Computed values

Boltzmann equation in r²SCAN gives AlVO₄ (P3₁21) (temperature: 300) a mean lattice thermal conductivity in r2SCAN at 300 K of 1.99 W/(m K), a lattice thermal conductivity in its worst direction at 300 K by the Boltzmann equation in r2SCAN of 1.65 W/(m K), a ratio of the best direction's lattice thermal conductivity to the worst's at 300 K by the Boltzmann equation in r2SCAN of 1.61, a mean width of the phonons, as a share of their frequency, in r2SCAN at 300 K of 5.1 % and a share of the lattice thermal conductivity that is tunnelling between modes at 300 K by the Boltzmann equation in r2SCAN of 34.16 %.
Boltzmann equation in r²SCAN predicts that CuHg2AlTe4 (I-4) (temperature: 300) has a mean lattice thermal conductivity in r2SCAN at 300 K of 1.18 W/(m K), a lattice thermal conductivity in its worst direction at 300 K by the Boltzmann equation in r2SCAN of 1.15 W/(m K), a ratio of the best direction's lattice thermal conductivity to the worst's at 300 K by the Boltzmann equation in r2SCAN of 1.10, a mean width of the phonons, as a share of their frequency, at 300 K by the Boltzmann equation in r2SCAN of 4.16 % and a share of the lattice thermal conductivity that is tunnelling between modes at 300 K by the Boltzmann equation in r2SCAN of 5.64 %.